Computed values

Within r2SCAN+D3(BJ)-ATM, the (101̄0) surface of CsVI₃ in #194 (20.7 Å film) (remark: not the ground state) is found to have an E_vac − E_CBM of 2.24 eV.
Within hybrid DFT (HSE06), a neutral As vacancy (site 4 of 4) in a sheet of GeAs2 (48-atom cell) is found to have an E_vac − E_CBM of 4.70 eV.
The (112̄0) surface of SrPdTe in #187 (4.6 Å film) was studied in sX-LDA (remark: doubtful: this k-mesh is coarse for a metal), where its E_vac − E_CBM equals 2.98 eV.
Within DFT (PBEsol), the (112̄0) surface of FrRuF₆ in #166 (8.1 Å film) is found to have an E_vac − E_CBM of 6.21 eV.
The (010) surface of MgCdZnSe3 in Imm2 (8.3 Å film) was studied in PBEsol+D3, where its E_vac − E_CBM equals 4.06 eV.
The (010) surface of CdSnGe₂O₆ in #15 (10.0 Å film) was studied in DFT (r2SCAN), where its E_vac − E_CBM equals 3.87 eV.
Within HISS, the (010) surface of TiTa₂Se₄ in #12 (8.5 Å film) (remark: doubtful) is found to have an E_vac − E_CBM of 4.17 eV.
The (112̄0) surface of KZnP in #194 (8.1 Å film) was studied in DFT (PBEsol), where its E_vac − E_CBM equals 2.42 eV.
Within HISS, the (10-10) surface of SrZnO2 in P3121 (11.4 Å film) is found to have an E_vac − E_CBM of 1.68 eV.
The (001) surface of TlTaSe₃ in #62 (7.4 Å film) was studied in AM05, where its E_vac − E_CBM equals 4.60 eV.
Within DFT (LDA), the (010) surface of Al₃PAs₂ in #44 (6.0 Å film) is found to have an E_vac − E_CBM of 5.24 eV.
A (101̄0) slab of MgCd₃Zn₂S₆ (about 12 Å thick ({11-20} on the underlying hexagonal axes), with O for the outermost S) was studied in HSEsol, where its E_vac − E_CBM equals 3.69 eV.